Calculated properties

c-boron nitride, Mg(B)-Mg(B) pair, charge -1, spin 1/2, about C2v symmetry, nucleus: Mg with 4 N at 1.82 to 1.86 Å, part of the defect, 1.86 Å from the atom with the most spin, mean of 2 alike by DD-PBE0 on HSE06 geometries (remark: the isotropic part lacks core polarization) => isotropic hyperfine constant a(²⁵Mg) 5.82 MHz, axial component b of the ²⁵Mg hyperfine tensor (A∥ = A_iso + 2b) -2.07 MHz
short-circuited W(110)/Hf0.5Zr0.5O2(001)/W(110) capacitor with a polar Pca2_1 film, single-domain ordered alloy 8 cation planes thick, atomically sharp interfaces, body-centered cubic tungsten strained to the film, top contact with scandium replacing every outermost cation and 1/2 oxygen removed per replaced cation, polarization measured from cubic fluorite and directed toward that contact by r2SCAN+rVV10 (remark: not checked against measurements; the film became distorted at an interface) => out-of-plane zero-field polarization of the structure at the film center, relative to cubic fluorite 47.8 μC/cm2, electric displacement at the centre of the film 46.2 μC/cm2, out-of-plane strain εzz in the middle of the film (vs. bulk at the same in-plane lattice constants) 0.1 %, mean out-of-plane polar cation–anion displacement δz in the bulk crystal 0.29 angstrom
dinickel silicide [Pnma], chromium diffusion via vacancies, replacing nickel, paired with a nickel vacancy, b the shortest and c the longest axis by DFT (r2SCAN) (remark: this method missed its lab check) => diffusion activation energy at constant vacancy concentration 1.47 eV
nickel [Fm-3m], (111)[-1-12] shear loading, all other σij = 0 by DFT-PBEsol => frequency of the softest non-translational phonon mode in a small supercell under 14% shear strain (negative values denote imaginary modes) 2.07 THz
amorphous In-Zn oxide (In:Zn = 2:1), O atom (of a hydroxyl; neighbours In at 2.23 Å (which has 5 O), In at 2.25 Å (5 O), In at 2.29 Å (6 O); H at 0.993 Å; 0.99 Å from the defect) at interstitial H (charge +1; as a hydroxyl; nearest metals Zn at 2.3 Å, In at 2.6 Å, In at 2.7 Å, In at 2.8 Å and In at 3.0 Å), 1 eV broadening, energy scale calibrated to ZnO's measured peak by r2SCAN with half a core hole (remark: not checked against measurements; a learned potential made the glass) => O K-edge absorption intensity at the top of peak 1 of 2 (as a cross section) 0.73 Mb, O K-edge absorption cross section at the 2nd of 2 peaks 1.47 Mb
H2F3⁻-induced Si–O scission of Si(NH2)3-OSiH3 (SiON cluster model) in water, 3 additional explicit H₂O, etchant at 1 mol L⁻¹, associative reaction path by ωB97M-V/SMD//B3LYP-D4 (remark: this method missed its lab check) => Eel(reactant complex) − Eel(separated reactants) -66.5 kJ mol⁻¹, electronic energy of the first saddle point (Si–F bond making with H transfer) relative to the separated-reactant asymptote -48.1 kJ mol⁻¹, electronic energy ΔE of the first intermediate (an adduct) with the separated reactants as zero -124.3 kJ mol⁻¹, electronic energy of TS2 (2 H transfers) relative to the separated reactants -92.3 kJ mol⁻¹, electronic energy ΔE of intermediate 2 (adduct) referenced to the free reactants -145.0 kJ mol⁻¹, relative electronic energy of TS3 (Si-O bond formation with one H transfer) vs. separated reactants -109.1 kJ mol⁻¹
alpha-Al2O3 [R-3c], Ir on Al's site, charge +2, spin 1, about C1 symmetry, nucleus: Ir with 6 O at 1.87 to 1.98 Å, part of the defect and with the most spin by r2SCAN on HSE06 geometries => N↑ − N↓ in the atom's Voronoi cell 1.133 electrons
bimolecular gas-phase abstraction step GeH3 + PtCl2(CO)2 → GeH3Cl + PtCl(CO)2 by transition-state theory with Eckart tunneling on PBE0-D3(BJ)//ωB97X-D3(BJ) (remark: not checked against measurements; overstated, as the saddle lies below the reactants; strong spin-orbit coupling is left out) => log10 k at 100 °C (high-pressure limit, k in cm³ molecule⁻¹ s⁻¹) -9.8, log10 k at 200 °C (high-pressure limit, k in cm³ molecule⁻¹ s⁻¹) -10.3, log10 k at 300 °C (high-pressure limit, k in cm³ molecule⁻¹ s⁻¹) -10.8, log10 k at 400 °C (high-pressure limit, k in cm³ molecule⁻¹ s⁻¹) -11.2